PBEsol run on calcium platinum antimonide (CaPtSb) (Pnma), Sb-site Bi, 1 of 8 replaced finished: density of states within about 0.4 eV of the Fermi level = 0.384 states/eV per atom
HSE06 run on tantalum(V) oxide (Cmmm) finished: theoretical widest gap near the Fermi level = 3.590 eV, theoretical gap between filled and empty levels = 3.590 eV [observed: Ta2O5 (phase not stated): band gap = 4.1 eV (approximate value)]
HSE06 run on yttrium disulfide (P-1) finished: lattice constant a = 8.796 Å, lattice constant b = 4.296 Å, lattice constant c = 7.285 Å, density = 3.710 g/cm³, mean distance to the nearest neighbour = 2.505 Å, mean distance from S to its nearest neighbour = 2.394 Å [observed: YS2 (phase not stated): density = 4.25 g/cm³]
r2SCAN run on ZrCl, neutral Cl-on-Zr antisite in a sheet, 36-atom cell finished: height between the outermost atoms = 6.208 Å, mean outward shift of the defect site's first shell of neighbours = -0.045 Å, largest shift of a host atom = 0.169 Å
PBEsol run on In4Al2P2Sb3As (Pm) (remark: doubtful: the gap is so narrow that the bands may be crossed or inverted) finished: theoretical band gap = 0.13 eV
HSE06 run on indium aluminum oxide (InAlO3) (R3c), (11-20) facet, d_slab = 7.7 Å finished: ionization potential = 7.49 eV
r²SCAN+D3(BJ)-ATM run on vanadium niobium oxide (VNbO4) (I4_1/a) finished: largest spin moment on one atom = 1.591 μB
r²SCAN+SOC run on Ru2GeSi (Fm-3m), (110) surface, 6.3 Å film finished: work function = 4.80 eV